Simulation summary

SevenNet-0 (machine-learned potential) run on Ge₃O₉TiZr₂ (Amm2) finished: lowest q = 0 optical phonon frequency ν_opt (minus sign if imaginary) = -253.0 cm⁻¹
DFT-PBE run on GeSn (P6₃mc) finished: lowest q = 0 optical phonon frequency ν_opt (minus sign if imaginary) = 37.79 cm⁻¹
GFN1-xTB (tight binding) run on zinc-blende AsGa, -3% uniaxial strain parallel to [001] finished: lowest q = 0 optical phonon frequency ν_opt (minus sign if imaginary) = 215.9 cm⁻¹
DFT-PBEsol run on Ge₃Si₅ (Cmm2), -0.8% uniaxial strain parallel to [010] finished: lowest q = 0 optical phonon frequency ν_opt (minus sign if imaginary) = 82.68 cm⁻¹